1. TiSnO4 in I4_1md, No. 109, tin-site antimony (Sb_Sn): r²SCAN with HSE06 band edges emission FWHM at room temperature for hole capture in charge state 0 0.61 eV